r2SCAN with HSE06 band edges run on barium disulfate in P-1, barium vacancy, 1h position, fractional coordinates 0.5, 0.5, 0.5, optimal growth conditions for forming this defect (remark: further charges may be stable; From another starting structure this defect rearranged the whole cell, so a lower form exists, its energies are upper limits, and its levels may be wrong) finished: energy of formation for net charge -1 with the electron chemical potential at the VBM = 3.68 eV, energy of formation for net charge -2 with the electron chemical potential at the VBM = 6.85 eV
r2SCAN with HSE06 band edges run on Ba3P6O6N8 in P-3, interstitial O finished: zero-phonon transition energy for electron capture by the q = -1 defect = 4.23 eV, lattice reorganization energy λ (e⁻ capture, initial q = -1) = 1.17 eV, average phonon energy ⟨ħω⟩ for electron trapping at a defect of charge -1 = 85 meV, lower limit of the Huang-Rhys parameter for electron capture at q = -1 = 13.7, classical energy barrier to non-radiative electron capture by the defect in charge state -1 = 2.00 eV, emission peak energy for radiative electron capture in charge state -1 = 3.06 eV
r2SCAN+U run on (100)-oriented MgFeAlO4 surface in P4_122, terminated by half a plane of Fe over 2 O finished: Δz of surface Fe (positive away from the slab center) = -0.24 angstrom
r²SCAN run on La2Ag2O2TeSe in P4mm, self-trapped hole (STH) (remark: no self-trapped carrier was found) finished: polaron binding energy = 0.00 eV
r2SCAN+rVV10 with HSE06 band edges run on cubic aluminium antimonide, carbon dopant on an antimony site, under the most favorable growth conditions for the defect finished: E_form (EF at midgap) = 1.43 eV
r²SCAN run on disilicon dinitride oxide in Cmc2_1, fluorine dopant on an oxygen site paired with an oxygen vacancy finished: transition level ε(3+/+) measured from the VBM = 0.19 eV, transition level ε(+/−) measured from the VBM = 3.13 eV, transition level ε(−/2−) measured from the VBM = 5.26 eV
r2SCAN+rVV10 run on Sr2CaN in Immm finished: site-projected magnetic moment of Ca = 0.06 μB, site-projected magnetic moment of N = 0.06 μB
r²SCAN run on SrSn3 in R-3m, dilute Al impurity (remark: it replaces Sn) finished: enthalpy of dissolution per solute atom at saturation = 0.51 eV, solute relaxation volume = -7.3 Å³ per solute atom
r2SCAN+rVV10 run on (100)-oriented indium(I) fluoride surface in P4/nmm, terminated by half a plane of InF over InF finished: half the trace of the surface stress tensor (tensile positive) = 0.2 N/m
HSE06 run on zinc-blende SiGe in F-43m, B on Si's site next to interstitial O, an ordered alloy finished: total spin moment for q = -1 = 0 μB
r²SCAN run on W2O3(PO4)2 in Pnma, self-trapped hole (STH) finished: polaron binding energy = 0.81 eV, height of the level above the top of the valence band = 2.18 eV, structural distortion energy ΔE_dist = 1.37 eV
HSE06 run on YWN3 in C2/c, tungsten self-interstitial (remark: further charges may be stable) finished: transition level ε(6+/4+) measured from the VBM = 0.82 eV, transition level ε(6+/4+) measured down from the CBM = 2.55 eV, transition level ε(4+/3+) measured from the VBM = 0.85 eV, transition level ε(4+/3+) measured down from the CBM = 2.52 eV, transition level ε(3+/2+) measured from the VBM = 1.82 eV, transition level ε(3+/2+) measured down from the CBM = 1.55 eV
r²SCAN run on (010)-oriented ordered Hf0.75Ti0.25O2 surface in P-1, terminated by 2 O over O finished: height of occupied surface states above the valence-band maximum (VBM) = 0.33 eV, half the trace of the surface stress tensor (tensile positive) = 3.4 N/m
r2SCAN+rVV10 with HSE06 band edges run on CuAu-ordered Ga2SbAs in P-4m2, As on Sb's site, in the growth that favours it most finished: energy of formation for net charge 0 with the electron chemical potential at the VBM = -0.10 eV
r2SCAN+rVV10 with HSE06 band edges run on InSbSe in Pm, fluorine dopant on a selenium site, Wyckoff position 1b at (0.08, 0.5, 0.81) finished: transition level ε(+/−) measured from the VBM = 0.86 eV, transition level ε(+/−) measured down from the CBM = 0.50 eV
r²SCAN run on barite (barium sulphate), (100) surface, terminated by BaO over 3 O, from the bulk band edges finished: ionization potential (IP) = 5.79 eV